[MACE-MPA-0 (machine-learned potential)] Sn5ZnS3Se3 (R3): formation energy per atom = -0.31 eV/atom
[vdW-DF-C09] Nb2CrCu intermetallic (Fm-3m): volume = 14.6 Å³/atom
[r2SCAN] AlGaP2O8 (C2): volume = 14.3 Å³/atom
[r2SCAN] In2AlPAs2 (Cm): conduction-band effective mass = 0.08 m_0